Simulation summary

[the study of doping limits (r²SCAN+rVV10, against HSE06's band edges)] orthorhombic ClO2Ta (Cmcm, no. 63): n-type dopability limit below the conduction-band minimum (CBM) = -0.28 eV
[the study of doping limits (r²SCAN, against HSE06's band edges)] tetragonal CaCd2Te4Zn (I-4, no. 82): n-type dopability limit below the conduction-band minimum (CBM) = 0.16 eV
[the study of doping limits (r²SCAN, against HSE06's band edges)] monoclinic AsBePSn (Cc, no. 9): n-type dopability limit below the conduction-band minimum (CBM) = 0.08 eV, p-type doping limit relative to the valence band maximum = -0.18 eV, min(n-type doping limit below CBM, p-type doping limit above VBM) = -0.18 eV
[the study of doping limits (r²SCAN, against HSE06's band edges)] tetragonal HfHgS6Sc2 (I4_1/amd, no. 141): n-type dopability limit below the conduction-band minimum (CBM) = 0.04 eV, p-type doping limit relative to the valence band maximum = 1.08 eV, min(n-type doping limit below CBM, p-type doping limit above VBM) = 0.04 eV
[the study of doping limits (r²SCAN+rVV10, against HSE06's band edges)] monoclinic Cu2HgSe2SnTe2 (C2, no. 5): n-type dopability limit below the conduction-band minimum (CBM) = -0.02 eV, p-type doping limit relative to the valence band maximum = -0.05 eV